compound; method; result
CH3|Ge2|H at +1.5% strain with 11×10¹² holes per cm²; VASP (PBE, rigid bands); "ΔE_g (Stark) 9 meV; applied gate bias -0.0930 V; capacitive equivalent oxide thickness (CET) 1.68 nm"
H|Si2|H with 14×10¹² holes per cm²; r2SCAN; "ΔE_g (Stark) -6 meV; capacitive equivalent oxide thickness (CET) 1.72 nm"
CN|Ge3|NC at +1.5% strain with 20×10¹² electrons per cm²; r2SCAN; ΔE_g (Stark) -26 meV
Br|Si3|Cl with 10×10¹² electrons per cm²; VASP (PBE, rigid bands); "ΔE_g (Stark) -5 meV; applied gate bias 0.837 V; capacitive equivalent oxide thickness (CET) 1.49 nm"
H/Ge1Si1/Br at −1.5% strain and a hole density of 2×10¹³ cm⁻²; VASP (PBE, rigid bands); ΔE_g (Stark) 41 meV
H|Ge2Si2|CN with 14.5×10¹² holes per cm²; r2SCAN; ΔE_g (Stark) 118 meV
H|Ge2Si1|H at −0.7% strain with 6×10¹² electrons per cm²; our DFT code (LDA, rigid bands); "ΔE_g (Stark) 24 meV; capacitive equivalent oxide thickness (CET) 1.80 nm"
Br–Si4–H strained by +3% and hole-doped to 1.7×10¹³ cm⁻²; Quantum ESPRESSO (PBE, charged gate); "ΔE_g (Stark) 37 meV; capacitive equivalent oxide thickness (CET) 1.39 nm"
Cl|Si2Ge1Si1|CN at +1% strain with 24.5×10¹² holes per cm²; Quantum ESPRESSO (PBE, charged gate); ΔE_g (Stark) -92 meV
Br|Ge2Si4|H at +1% strain with 25×10¹² electrons per cm²; VASP (PBE, rigid bands); "ΔE_g (Stark) 196 meV; capacitive equivalent oxide thickness (CET) 1.55 nm"
F|Si3|H with 10×10¹² electrons per cm²; VASP (PBE, rigid bands); "ΔE_g (Stark) 29 meV; capacitive equivalent oxide thickness (CET) 1.87 nm"
H|Si5|H at +1.5% strain with 8×10¹² holes per cm²; r2SCAN; ΔE_g (Stark) -60 meV
H|Si1Ge1|CN at +2.5% strain with 20×10¹² electrons per cm²; r2SCAN; ΔE_g (Stark) -44 meV
F|Si4|H at +1.5% strain with 16×10¹² electrons per cm²; Quantum ESPRESSO (PBE, charged gate); ΔE_g (Stark) 27 meV
CCH|Si3|H at +1.5% strain with 11×10¹² electrons per cm²; Quantum ESPRESSO (PBE, charged gate); ΔE_g (Stark) 14 meV
CN/Si3/methyl sheet strained by −2.5% and charged with 1.2×10¹³ electrons/cm²; VASP (PBE, rigid bands); "ΔE_g (Stark) -14 meV; applied gate bias -2.23 V; capacitive equivalent oxide thickness (CET) 1.76 nm"
H|Ge1Si1|CH3 at −1.5% strain with 17×10¹² holes per cm²; Quantum ESPRESSO (PBE, charged gate); "ΔE_g (Stark) 60 meV; capacitive equivalent oxide thickness (CET) 1.67 nm"
H|Si5|Br at −1.5% strain with 20×10¹² holes per cm²; VASP (PBE, rigid bands); "ΔE_g (Stark) -123 meV; capacitive equivalent oxide thickness (CET) 1.82 nm"